First-principles data

When GaSAt in #14 is calculated with r2SCAN+rVV10, the absolute value of the nuclear quadrupole coupling constant of sulfur is 14.7 MHz, the highest zero-field quadrupole resonance frequency of the S nuclei is 7.46 MHz, the V_zz at the At nucleus is 157 ×10²¹ V/m² and the quadrupole asymmetry parameter for astatine is 0.12. When Co2TiIn intermetallic in #123 is calculated with r2SCAN, the absolute value of the nuclear quadrupole coupling constant of titanium is 15.2 MHz, the highest zero-field quadrupole resonance frequency of the Ti nuclei is 3.25 MHz, the V_zz at the In nucleus is -9.79 ×10²¹ V/m², the quadrupole asymmetry parameter for indium is 0.00, the absolute value of the nuclear quadrupole coupling constant of indium is 183 MHz and the highest zero-field quadrupole resonance frequency of the In nuclei is 30.5 MHz.